Computed values

## amorphous InGaZnO4 of low density (4.75 g/cm³), O atom (bonded to 3 In and 1 Ga; to 2 In and 1 Ga without the defect; 2.70 Å from the defect) at interstitial H (charge -1; as H on metal; nearest metals Zn at 1.7 Å, In at 1.9 Å, In at 3.4 Å, Zn at 3.5 Å and Ga at 3.5 Å)
HSE06 on r²SCAN geometries results
remark: such values missed their lab check; a learned potential made the glass; usually not the lowest form at this charge; includes a lasting rearrangement of the glass
¹⁷O quadrupolar coupling constant C_Q: -4.65 MHz